DFT results

Compound; Symmetry; System; Theory; Volume per atom [Å^3/atom]
Hf1 N2 Nb1; No. 187; -; PET-OMat-S (machine-learned potential); 11.3
ordered Mg0.5Zn0.5Te; No. 115; -; PET-MAD-S 1.6+D3(BJ) (machine-learned potential); 30.4
Al2 As2 In1 P1; No. 156; -; PET-OMat-S (machine-learned potential); 24.5
Ca1 Sb2; No. 63; -; PBEsol; 27.2
La2PbSn5; Pmmm; -; PET-OMat-S (machine-learned potential); 28.4
Ta2TiWC2N2; P3m1; 2 + 2 superlattice; PBE; 10.9
Fe1 W1; No. 221; 1:1 superlattice; PET-OMat-S (machine-learned potential); 13.6
S4 Sn1 Zr1; No. 156; -; PET-OMat-S+D3(BJ) (machine-learned potential); 22.4